DFT results

We ran r²SCAN on orthorhombic CsKHfO₃ [#63] (remark: has imaginary modes) and found that its lowest phonon frequency ω_min (imaginary shown as negative) is -30 1/cm, its ω_max is 732 1/cm and its maximum longitudinal phonon frequency at the Gamma point is 732 1/cm.
We ran r2SCAN+U on Mg2MnTa2O8 [C2/c] and found that its magnitude of the spin contribution to the manganese magnetic moment in the presence of SOC is 4.22 Bohr magnetons.
We ran r²SCAN on alpha-hafnium oxide phosphate (for T = 300 K) and found that its median MFP of heat-carrying phonons is 42 nm, its median group speed of heat-conducting phonon modes is 2.8 km/s and its median phonon lifetime (heat-carrying modes) is 11 ps.
We ran r2SCAN + SOC on electrons in TeO2 [P-1] and found that its 900 K Seebeck coefficient when doped to 1e+18 carriers per cubic centimeter is -751 uV/K, its 900 K Seebeck coefficient when doped to 1e+19 carriers per cubic centimeter is -553 uV/K, its 900 K Seebeck coefficient when doped to 1e+20 carriers per cubic centimeter is -355 uV/K and its 900 K Seebeck coefficient when doped to 1e+21 carriers per cubic centimeter is -159 uV/K.
We ran r²SCAN on monoclinic CoV₂S₄ [#12] and found that its root mean square displacement (RMSD) of S along the crystallographic a axis at 298 K is 0.076 angstrom, its u_rms(S) along b at 298 K is 0.075 angstrom and its u_rms,∥c(S, 298 K) is 0.071 angstrom.
When monoclinic Ca₂MgSn₃Te₆ [#12] is calculated with r2SCAN+rVV10, the root-mean-square displacement of Ca along one axis at 0 K is 0.055 angstrom, the root-mean-square displacement of Mg along one axis at 0 K is 0.074 angstrom, the root-mean-square displacement of Sn along one axis at 0 K is 0.047 angstrom and the root-mean-square displacement of Te along one axis at 0 K is 0.042 angstrom.
When tetragonal Hg₂SnSe₄ [#82] is calculated with r2SCAN + SOC (remark: The undoped crystal's own electrons and holes change the coefficient by 10 μV/K or more up to 10¹⁸ per cm³ at 600 K and up to 10¹⁹ at 900 K, and the second set's often at heavier doping and lower temperature too. Those values, of which some even have their sign reversed, hang on the gap, and on giving electrons and holes the same relaxation time. r2SCAN usually makes a gap too narrow. HSE06 gives these bands a gap of 0.91 eV), the Seebeck coefficient S (undoped, DOS scattering, 300 K) is -818 uV/K, the Seebeck coefficient S (undoped, DOS scattering, 600 K) is -405 uV/K and the Seebeck coefficient S (undoped, DOS scattering, 900 K) is -260 uV/K.
We ran r2SCAN + SOC on holes in Pt2NiGe [Fmmm] (remark: The undoped crystal's own electrons and holes change the coefficient by 10 μV/K or more up to 10²¹ per cm³ at 300 K, up to 10²¹ at 600 K and up to 10²¹ at 900 K, and the second set's often at heavier doping and lower temperature too. Those values, of which some even have their sign reversed, hang on the overlap, and on giving electrons and holes the same relaxation time. HSE06 gives these bands no gap) and found that its maximum PF/τ at 300 K is 15 ×10¹⁰ W/(m K² s), its maximum PF/τ at 600 K is 15 ×10¹⁰ W/(m K² s) and its maximum PF/τ at 900 K is 2.6 ×10¹⁰ W/(m K² s).